Q: What does HSE06 hybrid DFT give for Hf substituting for Ti in ε-Ti2N in P42/mnm (12.5% Hf)?
A: The density of states within about 0.4 eV of the Fermi energy is 0.335 states/eV per atom.

Q: What does HSE06 hybrid DFT give for the (010) surface of W4Mo4Cr in Fmmm, #69 (14.0-Å-thick slab)?
A: The density of states within about 0.2 eV of the Fermi energy is 0.479 states/eV per atom.

Task: estimate the HSE06 hybrid DFT result for titanium-site scandium in TiTaCr4 in F-43m, #216 (substituted fraction x = 1/4).
Answer: density of states within about 0.4 eV of the Fermi energy 0.379 states/eV per atom

Q: What does DFT (PBEsol) give for the (110) surface of TiTaNiAu in P4mm, #99 (6.7-Å-thick slab)?
A: The work function is 4.49 eV.

Task: estimate the DFT (PBEsol) result for Sc4PdCu2Ga in R-3m, #166.
Answer: atomic volume 17.2 Å^3/atom

Task: estimate the DFT (PBEsol) result for SrZn2InGa in Imm2.
Answer: frequency of the lowest Γ-point optical mode (negative values denote imaginary frequencies) 73.57 cm-1

Task: estimate the MACE-MPA-0 (machine-learned potential) result for LaYCu2O4 in P-3m1, #164.
Answer: frequency of the lowest Γ-point optical mode (negative values denote imaginary frequencies) 46.66 cm-1

Q: What does HSE06 hybrid DFT give for the (10-10) surface of Sc4Rh2CuZn in R-3m (6.6 Å film)?
A: The density of states within about 0.2 eV of the Fermi energy is 0.540 states/eV per atom.